DFT results

sapphire (aluminum(III) oxide), N at the O position adjacent to N at the O position (NO–NO), charge +2, spin 1, about C1 symmetry, nucleus: N with 1 N at 1.28 Å and 3 Al at 1.94 to 2.25 Å, part of the defect and with the most spin
functional: r2SCAN on HSE06 geometries
C_Q(¹⁴N): -1.67 MHz
spin density integrated over the atom's Voronoi cell: 0.793 electrons

sinoite (disilicon dinitride oxide), Al at the Si position adjacent to a N vacancy (AlSi–VN), charge +1, spin 1/2, about C1 symmetry, nucleus: N with 3 Si at 1.69 to 1.75 Å, 3.23 Å from the atom with the most spin
functional: r2SCAN on HSE06 geometries
remark: this charge is never the stable one; not fully relaxed
C_Q(¹⁴N): -1.69 MHz
spin density integrated over the atom's Voronoi cell: 0.088 electrons